Ag<sub>2</sub>Cu<sub>6</sub>NiRh<sub>3</sub> [I4mm] | HSE (remark: doubtful: it includes the strain energy of another functional's geometry) | formation energy 0.1 eV/atom
Co<sub>2</sub>MnPt<sub>5</sub> [Fmm2] | r²SCAN | formation energy -0.3 eV/atom
YRhZn2Cd2 [Imm2] | GGA-PBEsol | formation energy -0.3 eV/atom
Br<sub>5</sub>CsInRb [Pmmm] | r²SCAN | formation energy -1.7 eV/atom